Computed values

[r2SCAN meta-GGA] BiNaO6Ti2 (#123) (remark: doubtful): harmonic mean of the directional hole effective masses = 1.455 m_e
[r²SCANh] Hf3O8Ti (#10), external pressure of 3 GPa: theoretical band-gap energy = 3.6 eV